Calculated properties

bare CoSi<sub>2</sub>(111) slab with a Si-Co-Si top trilayer, reaction HfCl4 → HfCl3* + Cl* at a full inhibitor layer of (dimethylamino)trimethylsilane (bound by SiMe3(NMe2) → SiC5H14N* + H*; 2.7 per nm²), 1.10 nm² cell, gas at 10 Pa | transition-state theory on r2SCAN+rVV10 (remark: not checked against measurements; a surface atom is drawn up, over an unknown barrier; from a constrained structure, not a true saddle; the top may be a constrained point on the way into the layer; with estimated vibrations) | Arrhenius activation energy for reaction from the adsorbed state (250 °C) 1.51 eV | log10 A (s⁻¹), reaction from the adsorbed state, 250 °C 12.1 | log10 of the first-order rate constant for reaction of the adsorbed species, in s⁻¹, at 250 °C -2.5 | decadic logarithm of the reverse reaction rate constant, k in s⁻¹, at 250 °C 0.4 | log10(r<sub>fwd</sub> / s⁻¹) per site at 250 °C, reverse reaction neglected -12.4
Si<sub>0.5</sub>Ge<sub>0.5</sub>(100) with OH on the Si end and H on the Ge end of each dimer, placed on alternate sides of the row, reaction O-H* + Ru(tmm)(CO)3 → O-Ru(CO)3(tmm·H)* (Ru(tmm)(CO)3 = tricarbonyl(trimethylenemethane)ruthenium) at a full inhibitor layer of (dimethylamino)trimethylsilane (bound by SiMe3(NMe2) + H* → SiC3H9* + C2H7N; 3.3 per nm²), less one molecule per cell,, 1.22 nm² cell, gas at 10 Pa | transition-state theory on HSE06-D3(BJ)//r2SCAN+rVV10 (remark: not checked against measurements; one random arrangement of the alloy; with estimated vibrations) | Arrhenius activation energy for reaction from the adsorbed state (250 °C) 1.54 eV | log10 of the first-order rate constant for reaction of the adsorbed species, in s⁻¹, at 250 °C -2.8 | decadic logarithm of the reverse reaction rate constant, k in s⁻¹, at 250 °C 3.2 | log10(r<sub>fwd</sub> / s⁻¹) per site at 250 °C, reverse reaction neglected -11.6
AlN(0001), with NH2 on three in four of the top Al atoms and NH3 on the rest, carrying the product of N-H* + Ru(dmpd)2 → N-Ru(dmpd)* + Hdmpd, reaction Ru(dmpd)* + H2 → RuH* + Hdmpd, 1.00 nm² cell, gas at 10 Pa | transition-state theory on optB88-vdW//r2SCAN+rVV10 (remark: not checked against measurements; the polar slab has an unscreened field; the precursor's own reaction is doubtful; the reference surface relaxed to a lower form; the saddle may be that of another motion) | Arrhenius activation energy for reaction from the adsorbed state (250 °C) 1.37 eV | log10 of the first-order rate constant for reaction of the adsorbed species, in s⁻¹, at 250 °C -0.7 | decadic logarithm of the reverse reaction rate constant, k in s⁻¹, at 250 °C 8.4 | log10(r<sub>fwd</sub> / s⁻¹) per site at 250 °C, reverse reaction neglected -7.1
Mo(110), with half a layer of O in threefold hollows (2×1), reaction Ru(tmm)(CO)3 → Ru(tmm)(CO)2* + CO* (Ru(tmm)(CO)3 = tricarbonyl(trimethylenemethane)ruthenium) at a full inhibitor layer of (dimethylamino)trimethylsilane (bound by SiMe3(NMe2) → SiC3H9* + C2H6N*; 1.1 per nm²), less one molecule per cell,, 1.82 nm² cell, gas at 10 Pa | transition-state theory on rev-vdW-DF2//r2SCAN+rVV10 (remark: not checked against measurements; with estimated vibrations) | Arrhenius activation energy for reaction from the adsorbed state (250 °C) 0.05 eV | log10 of the first-order rate constant for reaction of the adsorbed species, in s⁻¹, at 250 °C 11.9 | decadic logarithm of the reverse reaction rate constant, k in s⁻¹, at 250 °C 10.5 | log10(r<sub>fwd</sub> / s⁻¹) per site at 250 °C, reverse reaction neglected 3.6